Crystal, Space group, System, Method, Average O 1s binding energy (core-hole method) [eV], Range of O 1s core-level binding energies across sites [eV]
RbBiO₃, "Pm3̄m, No. 221", element: O, "r2SCAN, with a core hole", 526.90, 0.00
BaIn2O3, P6322, -, "r2SCAN, with a core hole", 529.16, 0.00